Simulation summary

Compound  System  Theory  Remark  Result
amorphous In-Ga-Zn-O (In:Ga:Zn = 3:2:1)  In atom (bonded to 6 O at 2.05 to 2.55 Å), non-defective cell, melt-quench realization 6  r2SCAN with semicore states  such values missed their lab check, which had only other elements; a learned potential made the glass; the sign means little, as η is near 1  nuclear quadrupole interaction constant C_Q(¹¹⁵In) 299 MHz
amorphous In-Zn oxide (In:Zn = 2:1)  In atom (with a share of the trapped electrons; neighbours O at 2.06, 2.14 and 2.16 Å; nearest metal Zn at 2.99 Å; 1.23 Å from the defect) at an O vacancy (charge 0; the missing O was bonded to 3 In and 1 Zn; nearest metals In at 1.2 Å, In at 2.2 Å, In at 2.4 Å, Zn at 2.6 Å and In at 3.6 Å)  r2SCAN  such values missed their lab check, which had only other elements; a learned potential made the glass; it may ionize in a larger cell  nuclear quadrupole interaction constant C_Q(¹¹⁵In) -233 MHz; quadrupolar asymmetry parameter η_Q 0.81
amorphous In-Ga-Zn-O (In:Ga:Zn = 3:1:1)  In atom (bonded to 5 O; 2.74 Å from the defect) at interstitial H (charge +1; as a hydroxyl; nearest metals Zn at 2.4 Å, In at 2.6 Å, In at 2.7 Å, In at 2.8 Å and In at 3.4 Å)  HSE06 on r2SCAN geometries  such values missed their lab check, which had only other elements; a learned potential made the glass  nuclear quadrupole interaction constant C_Q(¹¹⁵In) 201 MHz
amorphous form of In2O3  In atom (bonded to 5 O; to 6 O without the defect; 2.20 Å from the defect) at an O vacancy (charge +2; the missing O was bonded to 3 In; nearest metals In at 2.1 Å, In at 2.2 Å, In at 2.4 Å, In at 2.8 Å and In at 3.3 Å)  LAK on r2SCAN geometries  such values missed their lab check, which had only other elements; a learned potential made the glass  nuclear quadrupole interaction constant C_Q(¹¹⁵In) -87 MHz
a-InZnO (In:Zn = 5:1)  In atom (bonded to 5 O; 2.85 Å from the defect) at two interstitial H from a split H2 (charge 0; as one H on metal and a hydroxyl; the metals nearest to either H are In at 1.8 Å, Zn at 2.3 Å, Zn at 2.4 Å, In at 2.8 Å and In at 2.8 Å)  r2SCAN  such values missed their lab check, which had only other elements; a learned potential made the glass  nuclear quadrupole interaction constant C_Q(¹¹⁵In) -251 MHz; quadrupolar asymmetry parameter η_Q 0.36
amorphous In-Ga oxide (In:Ga = 2:1)  In atom (bonded to 6 O; 2.67 Å from the defect) at an O vacancy holding one H (charge +1; as H on metal; the missing O was bonded to 2 In and 1 Ga; nearest metals Ga at 1.9 Å, In at 2.1 Å, In at 2.7 Å, In at 3.3 Å and In at 3.5 Å)  LAK on r2SCAN geometries  such values missed their lab check, which had only other elements; a learned potential made the glass  nuclear quadrupole interaction constant C_Q(¹¹⁵In) -304 MHz
a-InGaO (In:Ga = 3:1)  In atom (bonded to 5 O at 2.06 to 2.32 Å), non-defective cell, melt-quench realization 6  r2SCAN with semicore states  such values missed their lab check, which had only other elements; a learned potential made the glass  nuclear quadrupole interaction constant C_Q(¹¹⁵In) 138 MHz